First-principles data

rSCAN run on Mg2Y3Sn [#164], +1.2% equibiaxial strain in (0001) finished: mean density of states in a window of roughly ±0.2 eV centred on EF = 0.619 states/eV per atom
PET-OMAD-S (machine-learned potential) run on NbMo6 [#69] (remark: without LO-TO splitting) finished: ω_max(Γ) = 251 cm-1
r2SCAN+SOC run on Sr2PtAuGa12 [I4/mmm] finished: ΔHf = -0.48 eV atom⁻¹
PET-OMat-S (machine-learned potential) run on LaCoAlGa [#36] finished: bulk modulus B0 = 74 GPa